Computed values

We ran ωB97M-V without VV10//ωB97X-D3(BJ) on gaseous SiH2Br2 (name: dibromosilane) and found that its permanent dipole moment (PDM) is 1.07 D and its mean static electronic polarizability volume α′ is 10.3 Å³.